Calculated properties

Compound, Symmetry, Theory, Remark, Result
NaK₃N₄I₂, "Cm, #8", PET-MAD-S 1.6 (machine-learned potential), -, "Voigt–Reuss–Hill shear modulus 6.92 GPa; isotropic Young's modulus in the Voigt–Reuss–Hill (VRH) scheme 17.78 GPa; Poisson's ratio from the Hill-averaged bulk and shear moduli 0.284; speed of sound (longitudinal, polycrystalline) 2.879 km s⁻¹; S-wave velocity of the polycrystalline material 1.581 km s⁻¹; Debye temperature ΘD from the average sound velocity 174.9 K"
CaSr₃O₄, "P4̄3m, #215", MACE-MPA-0 (machine-learned potential), -, "Voigt–Reuss–Hill shear modulus 18.16 GPa; isotropic Young's modulus in the Voigt–Reuss–Hill (VRH) scheme 49.65 GPa; largest normal-mode wavenumber at the simulation cell's Brillouin-zone center 400.7 cm^-1; enthalpy of mixing ΔH_mix from the F4̄3m end members CaO and SrO 9.421 meV atom⁻¹; Poisson's ratio from the Hill-averaged bulk and shear moduli 0.367; speed of sound (longitudinal, polycrystalline) 4.948 km s⁻¹"
GaPdO₂, "R3̄m, #166", SevenNet-0 (machine-learned potential), -, Voigt–Reuss–Hill shear modulus 61.85 GPa; isotropic Young's modulus in the Voigt–Reuss–Hill (VRH) scheme 165.5 GPa; C11 236.1 GPa; C12 112.0 GPa; C13 106.5 GPa; C33 470.2 GPa
Sn₃CdS₄, "P4/mmm, #123", PET-OMat-S (machine-learned potential), -, Voigt–Reuss–Hill shear modulus 23.62 GPa; isotropic Young's modulus in the Voigt–Reuss–Hill (VRH) scheme 61.99 GPa; C11 86.88 GPa; C12 53.92 GPa; C13 22.89 GPa; C33 121.9 GPa
MgTiF6, Fm-3m, PET-MAD-S 1.6 (machine-learned potential), -, Voigt–Reuss–Hill shear modulus 43.67 GPa; isotropic Young's modulus in the Voigt–Reuss–Hill (VRH) scheme 111.1 GPa; C11 207.6 GPa; C12 17.89 GPa; C44 24.43 GPa; Poisson's ratio from the Hill-averaged bulk and shear moduli 0.272
KNaRb₂H₄, "Cmmm, #65", BEEF-vdW, -, "Voigt–Reuss–Hill shear modulus 7.42 GPa; isotropic Young's modulus in the Voigt–Reuss–Hill (VRH) scheme 18.39 GPa; Poisson's ratio from the Hill-averaged bulk and shear moduli 0.240; speed of sound (longitudinal, polycrystalline) 3.266 km s⁻¹; S-wave velocity of the polycrystalline material 1.911 km s⁻¹"
Mg₄Cd₃S₆Se, "R3m, #160", PET-MAD-S 1.6 (machine-learned potential), -, Voigt–Reuss–Hill shear modulus 18.02 GPa; isotropic Young's modulus in the Voigt–Reuss–Hill (VRH) scheme 48.93 GPa; C11 87.28 GPa; C12 45.16 GPa; C13 39.02 GPa; C33 94.80 GPa
MgSb₂F₁₂ (magnesium hexafluoroantimonate), "P1̄, #2", rVV10, -, Voigt–Reuss–Hill shear modulus 17.37 GPa; isotropic Young's modulus in the Voigt–Reuss–Hill (VRH) scheme 41.74 GPa; largest normal-mode wavenumber at the simulation cell's Brillouin-zone center 653.5 cm^-1; Poisson's ratio from the Hill-averaged bulk and shear moduli 0.201
AuSrO₂, "C2/m, #12", PET-OMAD-S (machine-learned potential), -, "Voigt–Reuss–Hill shear modulus 31.50 GPa; isotropic Young's modulus in the Voigt–Reuss–Hill (VRH) scheme 84.55 GPa; Poisson's ratio from the Hill-averaged bulk and shear moduli 0.342; speed of sound (longitudinal, polycrystalline) 3.926 km s⁻¹; S-wave velocity of the polycrystalline material 1.924 km s⁻¹; Debye temperature ΘD from the average sound velocity 258.3 K"
Ca2PtGaN, P4/mmm, PET-OMat-S (machine-learned potential), -, Voigt–Reuss–Hill shear modulus 20.89 GPa; isotropic Young's modulus in the Voigt–Reuss–Hill (VRH) scheme 56.16 GPa; C11 87.25 GPa; C12 6.29 GPa; C13 68.84 GPa; C33 229.5 GPa
Pd₅Ni, "P6̄2m, #189", SevenNet-l3i5 (machine-learned potential), -, Voigt–Reuss–Hill shear modulus 44.13 GPa; isotropic Young's modulus in the Voigt–Reuss–Hill (VRH) scheme 122.0 GPa; C11 250.7 GPa; C12 162.7 GPa; C13 117.0 GPa; C33 265.7 GPa
P₂SSe₂, "C2/m, #12", PET-OMAD-S+D3(BJ) (machine-learned potential), doubtful: it relaxed to a cell whose proportions differ from the given one's by over 8%, Voigt–Reuss–Hill shear modulus 33.81 GPa; isotropic Young's modulus in the Voigt–Reuss–Hill (VRH) scheme 80.43 GPa; Poisson's ratio from the Hill-averaged bulk and shear moduli 0.190
Al₅Mo, "Amm2, #38", PET-OMAD-S (machine-learned potential), -, "Voigt–Reuss–Hill shear modulus 45.57 GPa; isotropic Young's modulus in the Voigt–Reuss–Hill (VRH) scheme 120.1 GPa; Poisson's ratio from the Hill-averaged bulk and shear moduli 0.318; speed of sound (longitudinal, polycrystalline) 6.425 km s⁻¹; S-wave velocity of the polycrystalline material 3.317 km s⁻¹; Debye temperature ΘD from the average sound velocity 444.2 K"
Al2H5F, C2, PET-OMAD-S (machine-learned potential), -, "Voigt–Reuss–Hill shear modulus 42.66 GPa; isotropic Young's modulus in the Voigt–Reuss–Hill (VRH) scheme 87.90 GPa; largest normal-mode wavenumber at the simulation cell's Brillouin-zone center 1948 cm^-1; enthalpy of mixing ΔH_mix from the R3̄c end members AlH₃ and AlF₃ 27.93 meV atom⁻¹; Poisson's ratio from the Hill-averaged bulk and shear moduli 0.030; speed of sound (longitudinal, polycrystalline) 6.926 km s⁻¹"
CdAs2O6, P-31m, PET-OMAD-S (machine-learned potential), -, Voigt–Reuss–Hill shear modulus 60.92 GPa; isotropic Young's modulus in the Voigt–Reuss–Hill (VRH) scheme 159.1 GPa; C11 308.5 GPa; C12 137.6 GPa; C13 70.63 GPa; C33 154.9 GPa
ZnCa₂O₃, "C2/m, #12", MACE-MPA-0 (machine-learned potential), -, "Voigt–Reuss–Hill shear modulus 46.94 GPa; isotropic Young's modulus in the Voigt–Reuss–Hill (VRH) scheme 124.3 GPa; Poisson's ratio from the Hill-averaged bulk and shear moduli 0.325; speed of sound (longitudinal, polycrystalline) 6.556 km s⁻¹; S-wave velocity of the polycrystalline material 3.341 km s⁻¹; Debye temperature ΘD from the average sound velocity 477.2 K"
NbNiGe, P-62m, PET-OMat-S (machine-learned potential), -, "Voigt–Reuss–Hill shear modulus 61.97 GPa; isotropic Young's modulus in the Voigt–Reuss–Hill (VRH) scheme 166.5 GPa; energy difference ΔE with respect to the P4/nmm phase 34.95 meV atom⁻¹; Poisson's ratio from the Hill-averaged bulk and shear moduli 0.343; speed of sound (longitudinal, polycrystalline) 5.519 km s⁻¹; S-wave velocity of the polycrystalline material 2.696 km s⁻¹"
ZnBaAsH, "P3m1, #156", DFT (PBEsol), -, Voigt–Reuss–Hill shear modulus 37.63 GPa; isotropic Young's modulus in the Voigt–Reuss–Hill (VRH) scheme 91.42 GPa; C11 124.2 GPa; C12 32.84 GPa; C13 29.50 GPa
ZnMgSi, "F4̄3m, #216", PET-OMAD-S (machine-learned potential), -, Voigt–Reuss–Hill shear modulus 25.62 GPa; isotropic Young's modulus in the Voigt–Reuss–Hill (VRH) scheme 68.87 GPa; C11 99.41 GPa; C12 60.72 GPa; C44 30.92 GPa; Poisson's ratio from the Hill-averaged bulk and shear moduli 0.344
TiCrSi₃C₅, "P3m1, #156", PET-OMat-S (machine-learned potential), -, Voigt–Reuss–Hill shear modulus 87.01 GPa; isotropic Young's modulus in the Voigt–Reuss–Hill (VRH) scheme 224.9 GPa; C11 341.2 GPa; C12 103.1 GPa; C13 106.6 GPa; C33 311.0 GPa
PRhF₆, "R3̄, #148", DFT (PBEsol), -, Voigt–Reuss–Hill shear modulus 11.77 GPa; isotropic Young's modulus in the Voigt–Reuss–Hill (VRH) scheme 29.97 GPa; C11 35.17 GPa; C12 8.07 GPa; C13 18.68 GPa; C33 43.42 GPa
Li₂PtO₃ (lithium platinate), "C2/m, #12", SevenNet-l3i5 (machine-learned potential), -, "Voigt–Reuss–Hill shear modulus 42.32 GPa; isotropic Young's modulus in the Voigt–Reuss–Hill (VRH) scheme 110.9 GPa; Poisson's ratio from the Hill-averaged bulk and shear moduli 0.310; speed of sound (longitudinal, polycrystalline) 4.577 km s⁻¹; S-wave velocity of the polycrystalline material 2.403 km s⁻¹; Debye temperature ΘD from the average sound velocity 375.1 K"
ZnPdRhAg, "F4̄3m, #216", PET-MAD-S 1.6 (machine-learned potential), -, Voigt–Reuss–Hill shear modulus 37.01 GPa; isotropic Young's modulus in the Voigt–Reuss–Hill (VRH) scheme 102.9 GPa; C11 175.0 GPa; C12 146.3 GPa; C44 68.43 GPa; Poisson's ratio from the Hill-averaged bulk and shear moduli 0.390
Ca4BiS2I, I4/mmm, DFT-LDA, -, Voigt–Reuss–Hill shear modulus 31.06 GPa; isotropic Young's modulus in the Voigt–Reuss–Hill (VRH) scheme 76.31 GPa; C11 113.0 GPa; C12 15.55 GPa; C13 15.21 GPa